DFT results

Within HISS, an O vacancy defect in polar orthorhombic HfO2 [Pca21, #29] (4-fold Hf-coordinated O site, mean distance 2.18 Å, total magnetic moment 0 μB for q = +2 and 1 μB for q = +1, metastable configuration for q = +1) (remark: from an extrapolated curve; such barriers missed their lab check, and real ones can be far lower) is found to have a classical thermal barrier for electron capture from the 1D configuration-coordinate model, starting charge state +2 of 0.17 eV.